Calculated properties

BaNb4O6 (space group No. 123)
functional: Meep, on r2SCAN
extinction ratio of the wire grid at 365 nm: 17.5 dB
transmittance of the wire-grid polariser at a wavelength of 365 nm: 63 %

Hf2NiN (space group No. 63)
functional: r2SCAN, from the Fermi surface
mean plasma frequency: 3.94 eV

LuZnGaO4 (space group No. 160)
functional: r2SCANh
εs: 12.2

La2Al7 (10-10) surface (space group No. 164)
functional: r2SCAN meta-GGA
γ_surf: 0.96 J m-2